Simulation summary

[r2SCAN ΔSCF on HSE06 geometries] amorphous Al2O3 on an amorphous In3GaZn2O8 substrate, Al atom (bonded to 4 O at 1.80 to 2.18 Å and 1 S at 2.33 Å; bonded to the added S; 1.5 Å into the amorphous Al2O3 from the interface) at an O vacancy with added S (charge 0; 0.4 Å into the amorphous Al2O3 from the interface) in a stack (remark: atoms' shifts narrowly missed their lab check; one small model of the interface; includes a wider rearrangement of the stack; the frozen core made Al's shifts 12% off in test molecules): core-level Al 2p binding-energy shift (relative to the mean line inside the amorphous Al2O3 without the defect) = 0.40 eV
[r2SCAN ΔSCF on HSE06 geometries] amorphous Al2O3 on an amorphous SiO2 substrate, Al atom (bonded to 1 H at 1.56 Å and 3 O at 1.72 to 1.83 Å; bonded to the added H; 0.5 Å into the amorphous SiO2 from the interface) at interstitial H (charge -1; 1.4 Å into the amorphous SiO2 from the interface) in a stack (remark: atoms' shifts narrowly missed their lab check; one small model of the interface; the frozen core made Al's shifts 12% off in test molecules; includes this model's interface dipole; not converged with the cell's size): core-level Al 2p binding-energy shift (relative to the mean line inside the amorphous Al2O3 without the defect) = -1.38 eV
[LAK ΔSCF on r2SCAN geometries] TaN(001)/amorphous Al2O3/TaN(001), Al atom (bonded to 5 O at 1.84 to 2.15 Å and 1 N at 2.00 Å; 1.9 Å into the amorphous Al2O3 from the electrode's outer plane) in a stack (remark: atoms' shifts narrowly missed their lab check; one small model of the interface; the stack has a lower, rebuilt form; the shift's zero is unsure by a few tenths of an eV; the frozen core made Al's shifts 12% off in test molecules): core-level Al 2p binding-energy shift (relative to the mean line 3 to 5.5 Å from the metal in the amorphous Al2O3) = -0.89 eV
[PBEsol ΔSCF on HSE06 geometries] amorphous Al2O3 on an amorphous InGaZnO4 substrate, Al atom (bonded to 3 O at 1.68 to 1.74 Å and 1 S at 2.21 Å; bonded to the added S; 2.2 Å into the amorphous Al2O3 from the interface) at an O vacancy with added S (charge 0; 0.3 Å into the amorphous Al2O3 from the interface) in a stack (remark: atoms' shifts narrowly missed their lab check; one small model of the interface; includes a wider rearrangement of the stack; the frozen core made Al's shifts 12% off in test molecules): core-level Al 2p binding-energy shift (relative to the same atom without the defect) = -0.30 eV, initial-state part of the Al 2p shift (relative to the same atom without the defect) = -0.07 eV, final-state (screening) part of the Al 2p shift (relative to the same atom without the defect) = -0.23 eV
[r2SCAN ΔSCF] monoclinic HfO2, aluminum substitutional on hafnium paired with an interstitial lithium atom, charge 0, atom: Al with 5 O at 1.82 to 2.01 Å and 1 Li at 2.37 Å, part of the defect (remark: such values missed their lab check, which had only other elements): core-level Al 2p binding-energy shift (relative to Al on Hf's site at charge -1) = 0.07 eV, initial-state part of the Al 2p shift (relative to Al on Hf's site at charge -1) = 0.10 eV, final-state (screening) part of the Al 2p shift (relative to Al on Hf's site at charge -1) = -0.03 eV
[r2SCAN ΔSCF on HSE06 geometries] amorphous ZrO2 on amorphous Al2O3, Al atom (bonded to 4 O at 1.74 to 1.81 Å; 2.8 Å from the defect's centre; 1.7 Å into the amorphous Al2O3 from the interface) at an O vacancy (charge 0; 0.9 Å into the amorphous Al2O3 from the interface) in a stack (remark: atoms' shifts narrowly missed their lab check; one small model of the interface; includes a wider rearrangement of the stack; the frozen core made Al's shifts 12% off in test molecules): core-level Al 2p binding-energy shift (relative to the mean line inside the amorphous Al2O3 without the defect) = 0.13 eV
[PBEsol ΔSCF on HSE06 geometries] amorphous Al2O3 on an amorphous InGaZn4O7 substrate, Al atom (bonded to 3 O at 1.72 to 1.82 Å and 1 N at 1.90 Å; bonded to the added N; 0.6 Å into the amorphous InGaZn4O7 from the interface) at an O vacancy with added N (charge -1; 0.9 Å into the amorphous InGaZn4O7 from the interface) in a stack (remark: atoms' shifts narrowly missed their lab check; one small model of the interface; the frozen core made Al's shifts 12% off in test molecules): core-level Al 2p binding-energy shift (relative to the same atom without the defect) = -0.89 eV, initial-state part of the Al 2p shift (relative to the same atom without the defect) = -0.80 eV, final-state (screening) part of the Al 2p shift (relative to the same atom without the defect) = -0.09 eV
[HSE06 ΔSCF] Al2O3 on GaN(0001), Al atom (bonded to 4 O at 1.76 to 1.81 Å; 2.3 Å from the defect's centre; 4.7 Å into the amorphous Al2O3 from the interface at the Ga face (0001) of GaN) at interstitial H (charge +1; 2.6 Å into the amorphous Al2O3 from the interface at the Ga face (0001) of GaN) in a stack (remark: atoms' shifts narrowly missed their lab check; one small model of the interface; the glass has partly ordered; the frozen core made Al's shifts 12% off in test molecules): core-level Al 2p binding-energy shift (relative to the mean line inside the amorphous Al2O3 without the defect) = 0.69 eV
[r2SCAN ΔSCF on HSE06 geometries] Al2O3 on Al0.25Ga0.75N(0001), Al atom (bonded to 1 H at 1.60 Å and 3 O at 1.72 to 1.80 Å; bonded to the added H; 4.3 Å into the amorphous Al2O3 from the interface at the Ga face (0001) of Al0.25Ga0.75N) at interstitial H (charge -1; 3.4 Å into the amorphous Al2O3 from the interface at the Ga face (0001) of Al0.25Ga0.75N) in a stack (remark: atoms' shifts narrowly missed their lab check; one small model of the interface; the glass has partly ordered; the frozen core made Al's shifts 12% off in test molecules): core-level Al 2p binding-energy shift (relative to the same atom without the defect) = -0.60 eV
[PBEsol ΔSCF on r2SCAN geometries] zinc-blende AlAs in F-43m, #216, vacant arsenic site paired with an interstitial hydrogen atom, charge +2, atom: Al with 1 H at 1.66 Å and 3 As at 2.46 to 2.47 Å, 1.7 Å from the defect (remark: such values missed their lab check, which had only other elements; one k-point can split like atoms by about 0.3 eV): core-level Al 2p binding-energy shift (relative to the perfect crystal) = 0.43 eV
[PBEsol ΔSCF on r2SCAN geometries] amorphous Al2O3 between Mo(110) electrodes, Al atom (bonded to 4 O at 1.70 to 1.82 Å; 5.2 Å into the amorphous Al2O3 from the electrode's outer plane) in a stack (remark: atoms' shifts narrowly missed their lab check; one small model of the interface; the stack has a lower, rebuilt form; the shift's zero is unsure by a few tenths of an eV; the frozen core made Al's shifts 12% off in test molecules): core-level Al 2p binding-energy shift (relative to the mean line 3 to 5.5 Å from the metal in the amorphous Al2O3) = -0.21 eV, initial-state part of the Al 2p shift (relative to the mean line 3 to 5.5 Å from the metal in the amorphous Al2O3) = -0.29 eV, final-state (screening) part of the Al 2p shift (relative to the mean line 3 to 5.5 Å from the metal in the amorphous Al2O3) = 0.08 eV
[HSE06 ΔSCF] Al2O3/In0.5Ga0.5As(001) stack (As-terminated substrate), Al atom (bonded to 4 O at 1.72 to 1.84 Å; bonded to the added O; 1.0 Å into the amorphous Al2O3 from the interface) at an As dangling bond (backed by one Al, one Ga and one In) with O in place of the As (charge 0; 0.7 Å into the In0.5Ga0.5As from the interface) in a stack (remark: atoms' shifts narrowly missed their lab check; one small model of the interface; the alloy is an ordered stand-in; the frozen core made Al's shifts 12% off in test molecules): core-level Al 2p binding-energy shift (relative to the mean line inside the amorphous Al2O3 without the defect) = -1.03 eV